Calculated properties

With G0W0@ωB97X-D3(BJ)//ωB97X-D3(BJ), we obtain for gaseous Pt(OH)(hfac) (name: (hexafluoroacetylacetonato)(hydroxo)platinum) (remark: not checked against measurements) an EB of occupied level 7 (numbered from the HOMO, degenerate levels grouped) of 12.4 eV, an EB of occupied level 8 (numbered from the HOMO, degenerate levels grouped) of 13.2 eV, an EB of occupied level 9 (numbered from the HOMO, degenerate levels grouped) of 13.7 eV, an EB of occupied level 10 (numbered from the HOMO, degenerate levels grouped) of 15.4 eV, an EB of occupied level 11 (numbered from the HOMO, degenerate levels grouped) of 15.8 eV and an EB of occupied level 12 (numbered from the HOMO, degenerate levels grouped) of 16.3 eV.

Calculations on the reaction Si-C + HBr → Si-Br + H-C of one molecule with one Si-C bond in amorphous SiOCN with 11% H (modelled as Si40O40N18C10H14) (at one 1.88 Å bond picked as typical, with the attacked Si bonded to 2 O, 1 N and 1 C, and the leaving C to 2 H and 2 Si at angles of 106°, 106° and 129° to the bond) with transition-state theory on r2SCAN+rVV10 (remark: not checked against measurements; the glass is a bond-switching model; rough, as the saddle's unstable mode wasn't resolved; no tunnelling or back reaction) yield a log10 prefactor (s⁻¹, incl. ZPE term, 900 °C) of 11.9.

With r²SCAN, we obtain for a Ga atom (bonded to 4 O; to 5 O without the defect; 2.20 Å from the defect) at an O vacancy holding one H (charge +1; as H on metal; the missing O was bonded to 3 Ga; nearest metals Ga at 2.0 Å, Ga at 2.0 Å, Ga at 2.2 Å, Ga at 3.1 Å and Ga at 3.3 Å) in amorphous Ga2O3 (a-Ga2O3) (remark: not checked against measurements; a learned potential made the glass; without the cell's charged background, about 0.2 eV higher per unit of positive charge; with the core hole its sign may differ) an initial-state Ga 1s core-level shift (CLS) from the mean Ga binding energy in the defect-free film of 0.51 eV and a change in the atom's initial-state Ga 1s binding energy on introducing the defect of 0.71 eV.

Calculations on the gas-phase reaction RuCp2 + Si(OCH3)(OSiH3)3 → Ru(CH3O)Cp + Si(OSiH3)3(cyclo[CHCHCHCHCH]) (second reactant: a molecular model of a methoxy group; surface modeled: silica) with PBE0-D3(BJ)//ωB97X-D3(BJ) (remark: not checked against measurements; another of the model's groups binds in the highest saddle, which may lie too low; a lower saddle may exist) yield a ΔHTS (298 K, singlet, step 2 of 2, vs. separated reactants) of 289.3 kJ/mol.

Calculations on a surface Ag atom (bonded to H and 9 Ag; level with the adsorbate-free surface's top heavy atom; one of 4 alike) beside the adsorbed product of the step H2 → H* + H* (H2 dissociates at a bond to H) on pristine silver (111) substrate (surface concentration Γ = 0.87 nm⁻²) with PBEsol ΔSCF on r2SCAN+rVV10 geometries (remark: the product may have lower forms) yield an Ag 3d5/2 binding energy (referenced to the Fermi level, calibrated to one measured line) of 368.29 eV and a XPS chemical shift of Ag 3d5/2 from the substrate component of -0.03 eV.

With HSE06 on r2SCAN geometries, we obtain for SiC (F-43m) (under uniaxial strain perpendicular to (111), in-plane lattice parameters fixed) (remark: on a coarse k-mesh that may miss the band edges) a band-gap energy at the highest point of the r2SCAN stress–strain curve of 2.36 eV.

With RPBE-D3//r2SCAN+rVV10, we obtain for Hf(NMe2)4 adsorbed on Ge(111), with one Cl on each top Ge atom (0.80 intact molecules per nm²) (remark: not checked against measurements; the gap nearly closes, so it's sensitive to the cell and method) an electronic adsorption energy ΔE_ads, exothermic negative of -0.60 eV.

Calculations on a (101) superlattice of rutile TiO2 and HfO2 (1 and 3 cation planes in turn, stress-free, space group Pc, the ideal rutile cell's axes) with r2SCAN+rVV10 (remark: this method missed its lab check; the cell is polar, so this may be a frozen ferroelectric's response; undoped rutile TiO2 comes out much too soft) yield a frequency of the a-polarised soft phonon of 224 cm-1, a soft-mode frequency (E ∥ b) of 211 cm-1, a c-axis soft-mode frequency of 258 cm-1, a relative contribution of the soft mode to the lattice dielectric constant along a of 0.27, a fractional soft-mode contribution to ε_ion along b of 0.10 and a fractional soft-mode contribution to ε_ion along c of 0.18.